Calculated properties

r²SCAN run on beryllium titanium oxide BeTiO3 (space group Amm2, No. 38) finished: low-frequency dielectric constant = 11.2
r²SCAN run on potassium vanadium tungsten oxide KVWO6 (space group P41, No. 76) finished: low-frequency dielectric constant = 44.9
r²SCAN run on Na2TiMo2O9 (space group P3c1) finished: low-frequency dielectric constant = 41.5
r²SCAN run on GePtSe (space group Pca21, No. 29) finished: low-frequency dielectric constant = 24.4